Calculated properties

When the added Co atom (originally bonded to 4 Cl) carrying 1 CH3 (the surface has 1 Cl fewer) on CoCl₂(10-14) with an extra CoCl₂ formula unit (surface unit cell of 1.49 nm²) is calculated with r²SCAN+rVV10 (remark: another spin state is close in energy), the Bader charge on Co is 1.02 e, the net Bader charge of all ligands is -0.36 e, the outward displacement Δz of the cobalt atom is 0.07 Å, the shortest surface bond of the Co atom is 2.30 Å and the number of bonds still linking the Co atom to the surface is 3.